When amorphous oxide of indium, hafnium and zinc, metal atomic ratio 3:1:2 is calculated with r²SCAN (remark: a learned potential made the glass; not checked against measurements), the average In–O bond distance is 2.187 Å, the average Hf–O bond distance is 2.133 Å, the average Zn–O bond distance is 2.028 Å, the average CN of In is 5.62, the average CN of Hf is 6.28 and the average CN of Zn is 4.33.
When amorphous oxide of indium and aluminum, metal atomic ratio 2:1 is calculated with r²SCAN (remark: a learned potential made the glass; not checked against measurements), the average In–O bond distance is 2.185 Å, the average Al–O bond distance is 1.811 Å, the average CN of In is 5.49, the average CN of Al is 4.40 and the average CN of O is 3.42.